DFT results

We ran r2SCAN on an O atom (bonded to 2 In and 2 Zn; 1.86 Å from the defect) at interstitial H (charge +1; as a hydroxyl; nearest metals Zn at 2.5 Å, In at 2.5 Å, In at 2.7 Å, In at 2.7 Å and In at 2.8 Å) in amorphous In-Zn-O with In:Zn = 1:2 (remark: such values missed their lab check; a learned potential made the glass) and found that its oxygen-17 quadrupolar coupling C_Q is -3.12 MHz and its η<sub>Q</sub> is 0.30.